Computed values

crystal	system	method	result
clean adatom-covered Ge(111)-(2×2) surface	reaction Si3H8(g) → Si3H7* + H* (dissociative adsorption; Si3H7 goes to the Ge rest atom and H to the Ge adatom) at an adatom and the nearest rest atom (bare Ge and bare Ge), 1.66 nm² surface cell	r²SCAN+rVV10	transition-state interatomic distance of the Si–Ge bond made in the reaction 2.60 Å; transition-state interatomic distance of the H–Ge bond made in the reaction 1.91 Å; TS bond length of the Si–H bond that is cleaved 1.73 Å; lower bound on the magnitude of the imaginary frequency at the transition state 107 1/cm
Ge(001)-(2×1) with all other surface sites capped by H	reaction SiHCl3(g) → SiHCl2* + Cl* (dissociative adsorption; SiHCl2 goes to the Ge atom and Cl to the B atom) at the two atoms of one dimer (bare Ge and bare B), 2.56 nm² surface cell	r²SCAN+rVV10	transition-state interatomic distance of the Si–Ge bond made in the reaction 2.79 Å; transition-state interatomic distance of the Cl–B bond made in the reaction 1.97 Å; TS bond length of the Si–Cl bond that is cleaved 2.28 Å; lower bound on the magnitude of the imaginary frequency at the transition state 28 1/cm